* amorphous Al2O3 with 7.2×10¹⁴ OH/cm², reaction SiH4 → SiH3* + H*, 1.11 nm² cell: optB88-vdW//r²SCAN+rVV10 (remark: r2SCAN+rVV10 missed its lab check on barriers; includes a surface proton's move; one patch of a glass that a learned potential made; the slab has a lower form) barrier height measured from the adsorbed state 1.01 eV
* heavily doped InGaZnO4 (R3m) in which 1.4×10²¹ silicon atoms per cm³ replace 11.1% of the indium atoms, crystal with Ga and Zn in separate layers, periodic array of neutral dopants, at the undoped r2SCAN lattice, no spin-orbit coupling: r²SCAN (remark: not checked against measurements) VBM energy of the doped crystal relative to the pristine VBM, after alignment at the host cores 0.020 eV, retained spectral weight at the valence band maximum (VBM) 96 %, proportion of the VBM wavefunction residing on Si 0.0 %, CBM shift upon doping, with host-core alignment -0.116 eV, unfolded spectral weight of the conduction band minimum 98 %, CBM weight on Si 1.6 %
* gaseous Cr(CO)5, name: pentacarbonylchromium: ωB97X-D3(BJ) Hirshfeld charge of the chromium atom 0.29 e, least positive Hirshfeld partial charge among the CO ligands -0.11 e, most positive stockholder (Hirshfeld) charge on a single carbon monoxide ligand -0.04 e
* CO2* → CO* + O* over Rh(111) with a CO precoverage of 6.0 per nm², 1.01 nm² cell: harmonic transition-state theory on RPBE//rev-vdW-DF2 lg(k_rev/s⁻¹) at 300 °C, site-normalised, unit coverages 2.7, log10 of the probability of reaction per impinging gas molecule at 300 °C, provided the layer does not block it -15.5
* (2×1)-reconstructed Si(100) with one Cl on every dimer atom after Cl→F exchange of 0.8 per nm², reaction Cl(surface) + HF(g) → F(surface) + HCl(g), 1.18 nm² cell: RPA@PBEsol//r²SCAN+rVV10 (remark: r2SCAN+rVV10 missed its lab check on metals) mean differential reaction energy over the range from zero to this coverage -0.14 eV
* amorphous SiO2 with 4.1 Si-CH3 per nm², C atom (bonded to H, C and N; one of 2 alike) of intact adsorbed 1,3-dimethylimidazol-2-ylidene, coverage 0.69 per nm²: PBEsol ΔSCF on r²SCAN+rVV10 geometries (remark: not checked against measurements; one small patch, and a learned potential made the glass) core-level C 1s binding-energy shift (relative to C bonded to H, C and N in gaseous IMe) 0.42 eV
* a 6-atom Al cluster on W(110), unreacted with the surface: GGA-PBEsol (remark: the same calculation in r2SCAN+rVV10 missed its lab check) energy of the heaped or upright form less the flat-lying form 1.14 eV
* non-centrosymmetric orthorhombic ZrO2 (Pca2_1) with a cation-site Y fraction of 12.5%, a compensating O-site vacancy fraction of 3.12% and the dopants filling neighbouring cation sheets one at a time perpendicular to the a direction, stress-free, Zr28Y4O62 cell, single domain, axis 1 the long one and 3 along the polarization as counted from fluorite: GGA-PBEsol (remark: not checked against measurements; the polar phase is strongly distorted) piezoelectric stress coefficient e33 -0.69 C/m², piezoelectric stress coefficient e31 -0.36 C/m², piezoelectric stress coefficient e32 -0.93 C/m², piezoelectric stress coefficient e15 0.06 C/m², piezoelectric stress coefficient e24 1.07 C/m²